First-principles data

When a neutral C vacancy in Hf3CN2 (P-3m1) (24-atom cell) is calculated with vdW-DF-cx, the DOS within ~0.4 eV of E<sub>F</sub> is 0.274 states/eV per atom. When a sheet of PbO (Pmn21) (3 layers) is calculated with HSE06@PBE, the ionization potential (IP) is 5.4 eV. When the (100) surface of PtNi3 (C2/m) (4.2 Å film) is calculated with PBE, the calculated bandgap is 0.0 eV. When CoRuAl<sub>2</sub> (P4/mmm) is calculated with RPBE, the DOS within ~0.2 eV of E<sub>F</sub> is 0.548 states/eV per atom and the mean magnitude of the group velocity on the Fermi surface is 3.953 10⁵ m/s. We ran BLYP on a Zr dopant on a Ta site in HfTa<sub>2</sub>NbC<sub>4</sub> (Cmmm) (dopant: Zr, 25%) and found that its DOS within ~0.4 eV of E<sub>F</sub> is 0.308 states/eV per atom. When a neutral Al vacancy in wurtzite AlN (P63mc) (36-atom cell, N-rich) is calculated with SevenNet-0+D3(BJ) (machine-learned potential), the E<sub>f</sub> is 6.9 eV. We ran PBE on zinc-blende CdO and found that its G<sub>VRH</sub> is 17.93 GPa, its modulus of elasticity (Hill average) is 50.53 GPa, its single-crystal elastic constant C11 is 102.9 GPa, its single-crystal elastic constant C12 is 87.07 GPa, its single-crystal elastic constant C44 is 30.67 GPa and its ν<sub>H</sub> is 0.409. When InAsCrO<sub>6</sub> (P312) is calculated with r²SCAN (remark: doubtful: it includes the strain energy of another functional's geometry), the excess enthalpy over a mechanical mixture of P-31m In<sub>2</sub>CrO<sub>6</sub> and P-31m As<sub>2</sub>CrO<sub>6</sub> is -49.50 meV atom⁻¹.